WMoSTe3 in Cm, V substituting for W, 1 in 4
functional: DFT-HSE06
calculated gap between filled and empty levels: 0.133 eV

SrTcO₃ in Imma, neutral O vacancy (V_O) (5-fold site), 30-atom simulation cell, with respect to the elemental phases
functional: DFT-HSE06
remark: doubtful: it includes the strain energy of another functional's geometry
formation energy: 3.5 eV